First-principles data

| Crystal | Space group | System | Theory | Remark | Result | experiment |
|---|---|---|---|---|---|---|
| AuCuSb2Sr4 | P4/mmm, tetragonal | - | mBJ | doubtful: the gap is so narrow that the bands may be inverted | hole effective mass (harmonic mean over directions) 0.099 m0 | - |
| Ti5CrMn6 | Immm | at 10 GPa | PBEsol | - | V/N 11.8 Å^3/atom | - |
| wurtzite SeZn | - | -2.25% uniaxial strain parallel to [1-100] | PBEsol | - | electron effective mass m* 0.10 m0 | unstrained SeZn (zincblende, F-43m): electron mass 0.17 m_e (300 K, density-of-states) |
| Hg2MgPb2Se5 | I-4m2, tetragonal | - | PET-OMAD-S (machine-learned potential) | without LO-TO splitting | highest Γ-point phonon frequency 272 cm-1 | - |
| ordered HfW0.5Mo0.5Cr | C2/m, monoclinic | - | PBEsol | - | density of states within about 0.2 eV of the Fermi energy 0.551 states/eV per atom | - |
| Ti4RuCu3 | Pmm2 | - | r²SCAN | - | length of lattice vector a 3.119 Å; cell parameter along the b axis 6.243 Å; unit-cell parameter c 5.901 Å; ρ_calc 6.983 g/cc; nearest-neighbor distance averaged over all atoms 2.562 Å | - |
| Sn3Ge3Se2Te4 | Cm | - | rev-vdW-DF2 | - | V/N 28.5 Å^3/atom | - |
| CCrMnSc2Si2 | Cm, monoclinic | 33% unlike-species pairs, Cm ordering | r²SCAN | doubtful | V/N 14.4 Å^3/atom | - |
| As3Ba | C2/m, monoclinic | -1% uniaxial strain parallel to [001] | PET-OMAD-S (machine-learned potential) | - | V/N 26.7 Å^3/atom | - |
| H6K2Pd | Fm-3m, cubic | - | WC | - | calculated energy band gap 3.37 eV | - |
| Fe9O10 | P-1, triclinic | - | MS0 | not the ground state | magnetization M 2.00 μB/atom | - |
| Al2CuPt | Imm2, orthorhombic | - | MS-PBEl | - | E_form -0.55 eV atom⁻¹ | - |
| GeLa3S2 | C2/m, monoclinic | Immm-ordered | mTASK | - | density of states within about 0.4 eV of the Fermi energy 0.289 states/eV per atom | - |
| Ga2N4ScY | I-4m2, tetragonal | - | PBEsol | - | onset energy of strong light absorption (abs. coeff. 10/μm) 2.653 eV; reflectance R at λ = 589 nm 31.82 %; real part of the complex refractive index at 589 nm 3.586; 589 nm extinction coefficient 0.080; real part of the complex refractive index at 193 nm 2.169; 193 nm extinction coefficient 2.229 | - |
| Co2ZnZr | Fm-3m, cubic | - | PET-OMat-S (machine-learned potential) | - | V/N 13.7 Å^3/atom | - |
| Ir3Al | I4/mcm | at 15 GPa | PBEsol | - | reflectance R at λ = 589 nm 57.98 %; real part of the complex refractive index at 589 nm 3.782; 589 nm extinction coefficient 3.624; real part of the complex refractive index at 193 nm 1.645; 193 nm extinction coefficient 1.931 | - |
| NiAu | Pm-3m | - | WC+SOC | - | density of states within about 0.2 eV of the Fermi energy 1.310 states/eV per atom; average electron speed at the Fermi level 2.362 10⁵ m/s | - |
| CS2 | P42/mnm | - | optB88-vdW | - | elastic stiffness coefficient c33 10.57 GPa; elastic stiffness coefficient c44 3.30 GPa; Poisson's ratio from the Hill-averaged bulk and shear moduli 0.378 | - |
| ordered Hg0.2Cd0.8S | I-4, tetragonal | - | DSH | - | calculated energy band gap 1.94 eV | - |
| Ag5MgSr | I-4m2, tetragonal | +0.5% (001) biaxial strain | AM05 | - | density of states within about 0.2 eV of the Fermi energy 0.390 states/eV per atom | - |
| C4N5Se3 | P-1, triclinic | - | HSE06+D3(BJ) | - | V/N 14.4 Å^3/atom | - |
| Al2Hf5N3 | R-3m, rhombohedral | +1% uniaxial strain parallel to [11-20] | PET-MAD-S 1.6 (machine-learned potential) | - | V/N 14.9 Å^3/atom | - |
| AlLaO | P4/nmm, tetragonal | +2% (001) biaxial strain | r²SCAN | - | V/N 23.2 Å^3/atom | - |
| C6H11NSe5 | P1, triclinic | under 2 GPa | r2SCAN+D3(BJ) | - | electron effective mass m* 1.33 m0 | - |